When CaCr2SnO6 [C2] is calculated with PBE+U, the largest spin moment on one atom is 2.980 μB.
We ran revPBE on Mn1 O6 Sr2 Ti1 [Fm-3m] and found that its largest spin moment on one atom is 2.295 μB.